DFT results

We ran hybrid DFT (HSE06) on a thin (100)-oriented layer of Ir2La5Zn5 (about 12 Å thick (on the ordered crystal's own axes)) and found that its density of states within about 0.2 eV of the Fermi level is 0.668 states/eV per atom.
When a v_Te× center (next to 1 Mo and 2 V) in Mo3S4Te4V in Imm2, No. 44 (24-atom cell, from the pure elements) is calculated with r2SCAN+rVV10 (remark: doubtful: it includes the strain energy of another functional's geometry), the defect formation energy is 2.1 eV.
When Hf3Zr2N4 in C2/m is calculated with PET-OMAD-S (machine-learned potential), the shear modulus (Hill average) is 112.4 GPa, the Young's modulus (Hill average) is 286.5 GPa and the Poisson's ratio (Hill average) is 0.274.
We ran DFT (r2SCAN) on Ni substituting for Cu in V4AuCuC2 in P-6m2 (1 in 4) and found that its substitution energy is -0.3 eV.
We ran HSEsol+SOC on the (10-10) surface of Ta2IrAl3 in P63/mmc (8.9 Å film) and found that its density of states within about 0.2 eV of the Fermi level is 0.341 states/eV per atom.
We ran DFT (r2SCAN) on a Sn_Al center in Al2C in P-3m1, No. 164 (1 in 18) (remark: doubtful) and found that its substitution energy is 1.7 eV.
When the (100) surface of Al2LaSc2 in P4/mbm, No. 127 (8.5 Å film) is calculated with r2SCAN+D3(BJ)-ATM+SOC, the density of states within about 0.2 eV of the Fermi level is 1.142 states/eV per atom.
When the (110) surface of AgAl3Y4 in P4/mmm, No. 123 (7.5 Å film) is calculated with hybrid DFT (HSE06), the calculated band gap is 0.0 eV.
We ran DFT (LDA) on AlBiLa6 in P4/mmm, No. 123 and found that its density of states within about 0.4 eV of the Fermi level is 1.132 states/eV per atom.
We ran r2SCAN+D3(BJ)+SOC on a V_Sn× center (site 1 of 4) in ordered SnS1.25Te0.75 in P3m1, No. 156 (36-atom cell) and found that its density of states within about 0.4 eV of the Fermi level is 0.274 states/eV per atom.
When a Si_O center in BaO4W in C2/c, No. 15 (1 in 16) is calculated with DD-RSH-CAM (remark: doubtful), the calculated widest gap near the Fermi level is 3.321 eV.
When the (110) surface of SeTe2Y3 in I4/mmm, No. 139 (8.9 Å film) is calculated with hybrid DFT (HSE06), the calculated band gap is 0.0 eV.
We ran r2SCAN+SOC on a N_O center (next to 1 As and 3 H) in AsH4NaO5 in P2_1/m, No. 11 (5% N) and found that its net spin moment of the cell is 0.962 μB and its largest orbital moment on one atom, in size is 0.001 μB.
When B2Ta3 in P4/mbm, No. 127 is calculated with DFT (LDA), the density of states within about 0.4 eV of the Fermi level is 0.294 states/eV per atom.
When the (101) surface of Mo4RhV5 in P4/mmm, No. 123 (11.9 Å film) is calculated with DFT (PBEsol), the surface energy is 3.3 J/m2.
When the (100) surface of BaIn2Te4 in I422, No. 97 (16.9 Å film) is calculated with HISS, the calculated smallest direct gap is 2.120 eV.